Calculated properties

Within PBEsol, the band of the symmetric Si-Cl stretch of Cl bonded to Si (mixed with the skeletal bend at Si bonded to two Cl, O and Si; Si-Si stretch of Si bonded to three Cl and Si; the lower in wavenumber of 2 such; one mode per cell) at the reacting site after the step O-H* + Si2Cl6 → O-Si(SiCl3)Cl2* + HCl (SiCl3 = trichlorosilyl) on a-SiO2 with 4.1 surface OH sites per nm² (1.5 nm² cell) (remark: not checked against measurements; one small patch, and a learned potential made the glass; the product may have lower forms; less sure, as it couples to atoms that were held; rough, from few k-points) is found to have an infrared intensity (per cell, summed over both in-plane directions) of 84 km/mol.
Within HSE06, a N vacancy paired with Sn substituting for Ga in wurtzite gallium mononitride (#186) (charge +1, spin 1/2, about C1 symmetry, nucleus: Ga with 4 N at 1.93 to 1.95 Å, 6.51 Å from the atom with the most spin) is found to have a quadrupole coupling eQVzz/h of ⁶⁹Ga of -5.27 MHz, a field-gradient asymmetry η of 0.58, a net spin on the atom (in its Voronoi cell) of 0.006 electrons, a net s spin on the atom (in its PAW sphere) of 0.002 electrons, a net p spin on the atom (in its PAW sphere) of 0.003 electrons and a net d spin on the atom (in its PAW sphere) of 0.001 electrons.